With transition-state theory on rev-vdW-DF2//r2SCAN+rVV10 (no better than guessing on published processes), we obtain for the initial uptake of RuO4 after the inhibitor 1-hexyne (100 Pa; a layer with a one-molecule gap in each cell wherever it stays) on bare Cu(111) versus methylated amorphous SiO2 (a model of SiOCH), with 2.8 Si-CH3 and 1.4 OH per nm² (precursor partial pressure 10 Pa) (remark: this method missed its lab check on sticking probabilities; first steps on ideal surfaces, not a film's selectivity; one patch of a glass that a learned potential made; the slab may have a lower form; this approach missed its lab check on selectivity; uptake on Cu(111) may be too high; uptake on SiOCH may be too low) a log10 of the Cu(111)/SiOCH uptake rate ratio at 150 °C of 13.8, a log10 of the Cu(111)/SiOCH uptake rate ratio at 250 °C of 11.9 and a log10 of the Cu(111)/SiOCH uptake rate ratio at 350 °C of 10.6.